{"formula": "Sn at the coincidence interface of Cu(111) with N-terminated WC-type TaN(0001)", "case": "substituting for Cu 2.9 Å from the interface plane, one solute atom per 0.66 nm², matched at 4:3 surface cells, rotated by 30°, TaN strained by -0.6% and -0.6%", "xc": "r²SCAN", "remark": "not checked against measurements; an idealized interface, with no sites tried inside the TaN", "segregation energy ΔE_seg from a bulk Cu substitutional site (negative if bound) [eV]": 0.11}
{"formula": "InGaZnO4", "sg": "P2/m", "case": "Co on Ga's site, with its cations ordered, in its lowest form at each charge", "xc": "HSE", "remark": "the supercell may bias an open shell's anisotropy; not checked against measurements", "variation in defect formation energy with Fermi level at the top of the valence band, charge state -1, isotropic volume change of -1.5% [meV]": 31, "variation in defect formation energy with Fermi level at the top of the valence band, charge state -1, isotropic volume change of +1.5% [meV]": -34, "formation enthalpy change of the defect in charge state -1 with -2% equibiaxial strain in the (001) plane, Fermi energy at the valence-band edge [meV]": 205, "formation enthalpy change of the defect in charge state -1 with +2% equibiaxial strain in the (001) plane, Fermi energy at the valence-band edge [meV]": -182, "ΔE^f (q = -1, EF = Ev, σ ∥ [100], ε = -1%) [meV]": 12, "ΔE^f (q = -1, EF = Ev, σ ∥ [100], ε = +1%) [meV]": -13}
{"formula": "the reactant complex of the gas-phase protolysis Ru(EtCp)2 + HCOOH → Ru(EtCp)(HCOO) + EtCpH", "case": "singlet; EtCpH: 1-ethylcyclopentadiene", "xc": "ωB97X-D3(BJ)", "distance between the Ru and C atoms whose bond is broken in the reaction [Å]": 2.16, "Mayer bond order of the Ru–C bond broken in the reaction": 2.44, "distance between the H and O atoms whose bond is broken in the reaction [Å]": 0.99, "Mayer bond order of the H–O bond broken in the reaction": 0.87, "r(Ru–O) for the bond made in the reaction [Å]": 3.55, "MBO of the Ru–O bond that forms in the reaction": 0.00}
{"formula": "pristine TiN(100)", "case": "C atom (bonded to 3 H and Si; one of 3 alike) of intact adsorbed SiMe3(OEt), adsorbed at an areal density of 0.86/nm²", "xc": "RPBE ΔSCF on r2SCAN+rVV10 geometries", "remark": "its lab check passed, but had no case like this; the hole is probably overscreened in this small cell", "C 1s core-electron binding energy (CEBE) from EF on a scale anchored to one measured line [eV]": 285.62}
{"formula": "Cl_i in a-Ga₂O₃", "case": "at a site where it rests at charge -1 as a chloride ion, with Cl bonded to Ga at 2.20 Å, Fermi level at the conduction band minimum, against ½Cl2", "xc": "HISS", "remark": "a learned potential made the glass; not checked against measurements; one site in one model", "E^f (q = -1) [eV]": -2.08}
{"formula": "N-doped 4H-SiC (P6₃mc, 3.0×10²¹ cm⁻³, 6.25% of C sites substituted)", "case": "neutral dopant in a periodic supercell, quasi-cubic site with 4 Si neighbors, undoped r2SCAN lattice parameters, 3m site symmetry, without SOC", "xc": "LAK on r2SCAN geometries", "remark": "not checked against measurements; another form is close in energy, and other methods may prefer it", "penetration of the Fermi level into the rigid conduction band of the undoped host filled with as many electrons [eV]": 0.533, "DOS(EF) of the pristine host under equivalent rigid-band electron doping [per eV per cm³]": 1.1e+22}
{"formula": "neutral K atom interacting with a neutral Lu atom in vacuum", "case": "lowest state found, V(r)/(Z_1Z_2e²/4πε_0r)", "xc": "scalar-relativistic r2SCAN", "remark": "not checked against measurements", "V(r)/[Z₁Z₂e²/(4πε₀r)] at a separation of 0.7 Å": 0.0207, "V(r)/[Z₁Z₂e²/(4πε₀r)] at a separation of 0.8 Å": 0.0144, "V(r)/[Z₁Z₂e²/(4πε₀r)] at a separation of 0.9 Å": 0.0101, "V(r)/[Z₁Z₂e²/(4πε₀r)] at a separation of 1 Å": 0.00722, "V(r)/[Z₁Z₂e²/(4πε₀r)] at a separation of 1.1 Å": 0.00523, "V(r)/[Z₁Z₂e²/(4πε₀r)] at a separation of 1.2 Å": 0.00385}
{"formula": "hydroxylated m-ZrO₂(-111) with 4.5 bridging OH/nm²", "case": "reaction O-H* + HfCl4 → O-HfCl3* + HCl, surface cell area 1.33 nm²", "xc": "r2SCAN+rVV10", "remark": "not checked against measurements", "reaction energy from the separated reactants to the adsorbed products [eV]": -2.41, "reaction energy from the separated reactants to the separated products [eV]": -1.85, "product desorption energy [eV]": 0.56}
{"formula": "Ag(110) substrate with a pseudomorphic Pt coating", "xc": "r2SCAN+rVV10", "remark": "this method missed its lab check on wetting", "layer 1 addition energy per atom, relative to the equilibrium bulk metal (negative: wets) [eV]": 0.71, "areal energy cost of depositing the first monolayer from the bulk metal (negative if favorable) [J/m^2]": 0.97, "energy released per atom on forming the first monolayer from free gas-phase atoms (positive if exothermic) [eV]": 5.40, "ΔE_bury per atom (first ML beneath one substrate layer) [eV]": -0.61}
{"formula": "wurtzite ZnO doped with 25% Cd on the cation sites", "case": "(0001) film, +2% biaxial strain, one Zn₃₆Cd₁₂O₄₈ SQS, single-domain", "xc": "r2SCAN+rVV10", "clamped-ion term e33^(0) [C/m²]": -0.58, "internal-strain part of the piezoelectric stress constant e33 [C/m²]": 2.39, "unrelaxed-ion elastic constant C33 [GPa]": 253}
{"formula": "ordered Hf₀.₅Zr₀.₅O₂", "sg": "P2₁", "case": "Si interstitial (Siᵢ), chemically ordered alloy", "xc": "r2SCAN with HSE06 band edges", "remark": "a lower state may be missing; a further charge may be stable", "most positive stable charge state [e]": 4}
{"formula": "conversion of TaNI₄* + H* to TaNI₃* + HI* on the N termination of ε-TaN(10-11)", "xc": "harmonic transition-state theory on optB88-vdW//rev-vdW-DF2", "remark": "the same calculation in rev-vdW-DF2 missed its lab check on barriers; only an estimate, as no saddle converged", "log10 of the forward rate constant in s⁻¹ at 200 °C, per site at unit coverages": -12.7, "log10 of the forward rate constant in s⁻¹ at 300 °C, per site at unit coverages": -8.1, "log10 of the forward rate constant in s⁻¹ at 400 °C, per site at unit coverages": -4.8, "log10 of the backward rate constant in site⁻¹ s⁻¹ at 300 °C and unit coverages": 3.0}
{"formula": "amorphous In-Ga oxide (In:Ga = 2:1)", "case": "O atom (bonded to 5 In at 2.23 to 2.39 Å), defect-free, quenched sample 2", "xc": "r2SCAN with semicore states", "remark": "such values missed their lab check; a learned potential made the glass", "¹⁷O C_Q [MHz]": -2.27}
{"formula": "CH₃NH* → CH₃N* + H* on Co/Si-terminated CoSi(100)", "xc": "rev-vdW-DF2", "remark": "not checked against measurements", "reaction energy E_rxn, non-interacting separate adsorbates [eV]": 0.49}
{"formula": "lone tantalum atom on a free-standing one-layer 1T-PtS₂ membrane with two S vacancies, one in each face and as near each other as possible", "case": "at its energetically most favourable site", "xc": "r2SCAN+rVV10", "remark": "a lower state that displaces an atom of the sheet isn't counted", "d⊥ from the sheet mid-plane [Å]": 0.16, "Bader charge of Ta [e]": 2.02, "Hirshfeld spin moment of Ta [Bohr magnetons]": 0.01, "N↑ − N↓ [Bohr magnetons]": 1, "shortest Ta-Pt distance [Å]": 2.40, "shortest Ta-S distance [Å]": 2.41}
{"formula": "amorphous ternary oxide containing indium and zinc in a mole ratio of 2 to 1", "case": "O atom (neighbours In at 2.14 Å (which has 6 O), In at 2.15 Å (4 O), In at 2.22 Å (6 O); 2.65 Å from the defect) at interstitial H (charge -1; as H on metal; nearest metals Zn at 1.7 Å, In at 1.8 Å, Zn at 3.0 Å, In at 3.2 Å and In at 3.3 Å)", "xc": "r²SCAN", "remark": "such values missed their lab check; a learned potential made the glass; usually not the lowest form at this charge", "¹⁷O C_Q [MHz]": 4.10, "quadrupolar asymmetry parameter ηQ": 0.07}